First-principles data

The recoil ejection of W from the surface of initially bare W(110), then modified (added H: 4.7 per nm²) (kick along the outward normal to the W atom, which has 10 W-W and 2 W-H bonds to the surface and lies 1.11 Å below the highest atom, 0.85 nm² cell at 0 K, one trajectory after a recoil of 11.54 eV) was studied in r2SCAN molecular dynamics, where its tungsten height increase Δh at 161.42 fs equals 3.52 Å, its tungsten height increase Δh at 210.32 fs equals 4.01 Å and its tungsten height increase Δh at 271.33 fs equals 4.51 Å.